Simulation summary

Compound; System; Theory; Remark; Result
single Mg adatom at a close-packed step on the Pt(100) surface; -; DFT-PBEsol; the same calculation in r2SCAN+rVV10 missed its lab check on metal adatoms; adatom adsorption energy at the lower step edge, referenced to the isolated atom (negative if bound) -4.164 eV
polar orthorhombic (Pca21) ZrO2 with La on 6.25% of the cation sites and W on 3.12% of the cation sites; stress-free, one quasi-random Zr29La2WO64 cell, uniform polarization reversal through the tetragonal structure; r2SCAN+rVV10; not checked against measurements; "polarisation switching barrier 23.0 meV per formula unit; relative energy of the reversed state (initial state = 0, dopants not redistributed) -9.9 meV per formula unit; ½ΔP on switching, c-axis component 50.7 μC cm⁻²"
the reaction iPr-dad* → CH3CH(CH3)NCHCHNC(CH3)CH3* + H* on Ni(111); iPr-dad: 1,4-diisopropyl-1,4-diazabutadiene; r2SCAN+rVV10//rev-vdW-DF2; not checked against measurements; surface reaction energy ΔE, each adsorbate in its own cell -0.09 eV
SnSSe (Se-Sn-S upward) on PtSe2, AbC AcB stacked heterobilayer; sites lettered from the bottom, anions in capitals, strained to a common lattice; HSE06 on r2SCAN+rVV10 geometries; not checked against measurements; "valence-band maximum (VBM) energy referenced to the upper vacuum level, at a fraction 0.33 of the path from Γ to K -6.281 eV; layer 1 character of the valence-band maximum (bottom layer = 1) 88 %; layer 2 character of the valence-band maximum (bottom layer = 1) 12 %; vacuum-aligned CBM at M (top-side vacuum reference) -5.194 eV; share of the CBM partial charge density in layer 1 from the bottom 3 %; share of the CBM partial charge density in layer 2 from the bottom 97 %"